LAK gives Co2ScSi2 (space group I4/mmm, tetragonal) (r2SCAN-relaxed structure) an average carrier speed at the Fermi level of 5.45 ×10⁵ m/s.

HSE06 gives AsPdSe (space group P2_13, cubic) (r2SCAN-relaxed structure) an average carrier speed at the Fermi level of 5.05 ×10⁵ m/s.

LAK gives GeLi (space group I4_1/amd, tetragonal) (r2SCAN-relaxed structure) an average carrier speed at the Fermi level of 8.97 ×10⁵ m/s.

HSE06 gives Y3Ni6Ga2 (space group Im-3m) (r2SCAN structure) an average carrier speed at the Fermi level of 3.00 ×10⁵ m/s.